Simulation summary

[r2SCAN+rVV10] SiMe2(NMe2)2 adsorbed on Mo(110), with half a layer of O in threefold hollows (2×1), coverage 0.89 per nm², intact: shortest N-Mo bond length between adsorbate and surface = 2.35 angstrom, shortest Si-O bond length between adsorbate and surface = 1.91 angstrom, largest Si-N bond length change, adsorbed minus free molecule = 0.208 angstrom, largest C-N bond length change, adsorbed minus free molecule = 0.042 angstrom, largest Si-C bond length change, adsorbed minus free molecule = 0.034 angstrom